First-principles data

| formula | case | method | remark | initial-state O 1s core-level shift (CLS) from the mean O binding energy in the defect-free film [eV] |
|---|---|---|---|---|
| InGaZnO$_{4}$ quenched into the amorphous state at 3 K ps⁻¹ | O atom (neighbours Zn at 1.95 Å (which has 4 O), In at 2.01 Å (4 O), In at 2.09 Å (5 O)), pristine structure from quench run 2 | r²SCAN | not checked against measurements; a learned potential made the glass | -0.14 |